Computed values

Zr2PtAl3 in Cmmm | r2SCAN+SOC | density of states within about 0.2 eV of the Fermi level: 0.546 states/eV per atom
Ra2SrSeS2 in C2/c | r²SCAN | static dielectric constant: 15.8
BaAu2Si2 in I4/mmm | optPBE-vdW | formation energy: -0.45 eV per atom
AuRb₄ICl₂ in P2/m | MACE-MPA-0 (machine-learned potential) | volume: 41.8 Å³ per atom
RhMnTiGe in F-43m | MACE-MPA-0 (machine-learned potential) | shear modulus (Hill average): 78.61 GPa | Young's modulus (Hill average): 204.7 GPa | elastic constant C11: 238.3 GPa | elastic constant C12: 139.1 GPa | elastic constant C44: 107.1 GPa | Poisson's ratio (Hill average): 0.302
CuPt-ordered Ga₂PAs in R3m | PBEsol | shear modulus (Hill average): 47.92 GPa | Young's modulus (Hill average): 118.9 GPa | elastic constant C11: 148.3 GPa | elastic constant C12: 44.67 GPa | elastic constant C13: 35.71 GPa
Al₂In₂N₃P in Pmm2 | r²SCAN | lattice constant a: 3.425 Å | lattice constant b: 3.535 Å | lattice constant c: 9.850 Å | density: 4.965 g/cm³ | mean distance to the nearest neighbour: 2.050 Å
Au₂Ba in P6/mmm | PBEsol (remark: without LO-TO splitting) | highest zone-center phonon frequency: 115 cm⁻¹